According to PBEsol, the neutral Zr vacancy (site 2 of 2) in C2SeSnZr4 in No. 187 (32-atom supercell) (remark: doubtful) has a density of states within about 0.4 eV of the Fermi level of 0.287 states/eV per atom.

At the optPBE-vdW level, SbSiTe3 in No. 148 shows an elastic constant C13 of 9.40 GPa, an elastic constant C33 of 19.48 GPa, an elastic constant C44 of 7.31 GPa and a Poisson's ratio (Hill average) of 0.264.

At the PBEsol level, a (110) film of MnAu2Zn (about 9 Å thick, with Ag for the outermost Au) shows a work function of 4.51 eV.

According to r2SCAN, substitutional Pt on the Ag site (next to 11 Ag and 1 As) in Ag8As in No. 139 (1/24 substitution) has a substitution energy of -0.27 eV.

According to PBEsol, the neutral Fe vacancy in Cu3DyFe4O12 in No. 204 (40-atom supercell) has a density of states within about 0.4 eV of the Fermi level of 0.720 states/eV per atom, a spin polarisation near the Fermi level of -57.62 %, a net spin moment of the cell of 21.37 μB and a largest spin moment on one atom of 4.921 μB.

At the MS1 level, GaHPRb in No. 156 shows an electron effective mass of 0.16 m_e.

At the MACE-MPA-0 (machine-learned potential) level, ordered Zr0.5Ti0.5O2 in No. 119 shows a volume of 13.4 Å³/atom.

According to HSE06, the (11-20) surface of Ti2GeN in R-3m (9.0 Å film) has a calculated band gap of 0.00 eV.